trigonal Cs2TeO3 (space group P-3, no. 147) by DFT-PBE -> calculated density 4.34 g/cc, decomposition energy ΔEd (compound minus competing phases) -127 meV atom⁻¹, cohesive energy per atom 3.68 eV per atom
ThSeS (space group Pnma) by DFT-HSE06 -> theoretical Eg (direct) 1.16 eV
triclinic Cr2O3F (space group P1, no. 1) by r2SCAN+U -> decomposition energy ΔEd (compound minus competing phases) 31 meV atom⁻¹
tetragonal K2MnAs (space group P4/nmm, no. 129) by DFT-r2SCAN -> mean atomic volume 39.3 Å3/atom
tetragonal Sm2Pt2Cd (space group P4/mbm, no. 127), element: H by DFT-PBE (remark: 4f levels left out) -> average binding energy Eb of H in the voids of the host lattice 0.12 eV per atom, volume expansion upon H insertion 5.7 %, moles of H atoms taken up per mole of host formula units 2, energy above competing phases after full H insertion 36 meV atom⁻¹, hydrogen-induced volume expansion per H atom 3.3 Å³
cubic NaGdIrH6 (space group F-43m, no. 216) by DFT-r2SCAN -> calculated density 6.95 g/cc, cohesive energy per atom 3.46 eV per atom, density of states at the Fermi level 0.21 per eV per atom
monoclinic Na5Ni3F18 (space group C2, no. 5) by r2SCAN+U -> theoretical E_gap 0.34 eV
Sr2GaAsO6 (space group Fm-3m) by DFT-HSE06 -> theoretical Eg (direct) 2.00 eV
tetragonal ZrFe4Si2 (space group P42/mnm, no. 136), spin-unpolarized by DFT-r2SCAN -> theoretical E_gap 0.00 eV
(P3N3Cl6)(Cl2) (space group P1) by r2SCAN+D4 -> formation energy per atom -0.65 eV per atom
NaCu4As2 (space group R-3m) by DFT-r2SCAN -> calculated density 6.26 g/cc, cohesive energy per atom 3.39 eV per atom, density of states at the Fermi level 0.28 per eV per atom
cubic Li2AgBi (space group F-43m, no. 216) by DFT-HSE06 -> theoretical E_gap 0.00 eV